Ag2 Al1 in C2/c
functional: EAM (force field)
cell volume per atom: 17.0 Å³ per atom

C1 Si10 Sn5 in P3m1
functional: r2SCAN
calculated energy gap: 0.00 eV

C₅H₈BrIN₂OS in P-1
functional: SCAN0
calculated minimum direct energy gap: 4.357 eV

Co2BC3 in Fmmm
functional: LDA
remark: doubtful: it includes the strain energy of another functional's geometry
E_f: 0.26 eV/atom